First-principles data

compound, space group, system, method, remark, result
BN, "F4̄3m, cubic", "V(B) defect, charge 0, spin 3/2, about Td symmetry, nucleus: B with 4 N at 1.52 to 1.58 Å, 1.52 Å from the atom with the most spin, mean of 12 alike", PBEsol on HSE06 geometries, "the sign means little, as η is near 1", ¹¹B quadrupolar coupling constant CQ -0.38 MHz
α-quartz SiO₂, "P3₂21, trigonal", "nearest-neighbor B(Si)–F(O) pair, charge -1, spin 1/2, about C1 symmetry, nucleus: B with 3 O at 1.43 to 1.44 Å and 1 F at 1.48 Å, part of the defect, 3.45 Å from the atom with the most spin", HSE06, this charge is never the stable one, ¹¹B quadrupolar coupling constant CQ 1.26 MHz; quadrupolar asymmetry parameter ηQ 0.31; atomic spin population (Voronoi partitioning) 0.006 electrons; site-projected net spin of s character (PAW sphere) 0.001 electrons; p-projected spin magnetization within the atom's PAW sphere 0.004 electrons